{"formula": "rutile hafnia", "xc": "DFT-LDA", "static k value": 25.1, "experiment": "HfO2 (phase not stated): static permittivity = 25 (gate dielectric)"}
{"formula": "InScN2", "sg": "P3m1, No. 156", "xc": "GGA-PBEsol", "static k value": 13.0}
{"formula": "B1 silver(I) chloride", "case": "+3% biaxial strain in the (110) plane, other dimensions held", "xc": "GGA-PBEsol", "static k value": 17.5, "experiment": "unstrained AgCl (Fm-3m): static permittivity = 12.3 (at 2 MHz)"}
{"formula": "K2NiF4-type barium orthoplumbate", "case": "+5.4% shear strain between [001] and [110]", "xc": "GGA-PBE", "remark": "doubtful", "static k value": 41.0}
{"formula": "AlGaO3", "sg": "R3c", "case": "+3.6% biaxial strain in the (0001) plane, other dimensions held", "xc": "r²SCAN", "static k value": 15.3}
{"formula": "ZrO2", "sg": "Pca21", "case": "+1.6% uniaxial strain along [001]", "xc": "GGA-PBE", "static k value": 29.9, "experiment": "ZrO2 (phase not stated): static permittivity = 25 (gate dielectric)"}
{"formula": "4H-silicon carbide", "case": "+1.6% uniaxial strain along [1-100]", "xc": "GGA-PBEsol", "static k value": 10.7, "experiment": "unstrained SiC (4H, P63mc): static permittivity = 9.7 (300 K)"}
{"formula": "titania (TiO2)", "sg": "Pnma, No. 62", "xc": "GGA-PBEsol", "static k value": 13.3, "experiment": "TiO2 (phase not stated): static permittivity = 100 (typical value)"}